optB88-vdW run on Sn4Ge4SeSTe6 [P-1] (remark: doubtful: it includes the strain energy of another functional's geometry) finished: mixing energy relative to Sn2Ge2SeTe3 and Sn2Ge2STe3 in the C2/m structure = 0.404 meV/atom